Simulation summary

- one Y atom on substrate-free graphene with a hexagonal six-atom vacancy whose 6 undercoordinated edge atoms are exchanged for O: r²SCAN+rVV10 (remark: not checked against measurements; the atom falls into the opening, which then holds it; leaving the opening costs more) ΔE‡ for passage through the sheet, relative to the landing site 0.00 eV